formula, space group, case, method, remark, result
SiGe, I-4m2, 3 + 3 superlattice, GFN1-xTB (tight binding), -, volume per atom 23.1 Å³/atom
NbMoSe2S2, Cm, 1 + 1 superlattice, optB88-vdW, doubtful, electronic DOS in a window of about ±0.4 eV centered on the Fermi energy 0.480 states/eV per atom
PtSeTe, -, two-dimensional crystal, PBE+D3(BJ), -, E_form -0.17 eV/atom
TiCrCoNiSb2, #160, 1/1 SL, r2SCAN, -, electronic DOS in a window of about ±0.4 eV centered on the Fermi energy 0.403 states/eV per atom; spin polarization near EF 89.22 %; highest spin magnetic moment among all atomic sites 3.360 Bohr magnetons